formula & space group & case & method & directionally averaged hole effective mass (harmonic mean) [m0] & E_strained − E_unstrained [meV per atom] & half-trace of the in-plane stress tensor (compression negative) [GPa] \\
\hline
Hg2SO4 & P2/c & -1% (001) biaxial strain & r²SCAN+D3(BJ) & 0.513 & 0.792 & -0.599 \\